First-principles data

| Formula | Method | Remark | Activation barrier from the separately adsorbed reactants [eV] |
|---|---|---|---|
| the reaction CH3CH2C(C)O* + O* → CH3CHC(C)O* + OH* on Ru(10-15) | rev-vdW-DF2 | this method missed its lab check | 1.35 |
| surface step C$_{2}$H$_{5}$* + O* → CH$_{3}$CH* + OH* on the (111) face of molybdenum | rev-vdW-DF2 | this method missed its lab check | 1.13 |